First-principles data

Al3P2As (P3m1)
functional: GGA-PBEsol
electron band mass: 0.32 mₑ

GeSi4 (C2/m), +3% uniaxial strain along [010], other dimensions held
functional: LDA
electron band mass: 0.30 mₑ

ZrSi2O6 (C222), on the lattice of GeSi2O6
functional: PW91
electron band mass: 0.89 mₑ

ScAlO3 (P3m1), at 4.5 GPa
functional: GGA-PBEsol
electron band mass: 0.44 mₑ